Calculated properties

With r2SCAN meta-GGA, we obtain for ordered ZrIr<sub>2</sub>Sn<sub>0.5</sub>Si<sub>0.5</sub> (space group No. 38) (SL with (m, n) = (1, 1)) an average nearest-neighbor distance around Sn (CN = 9) of 2.776 Å.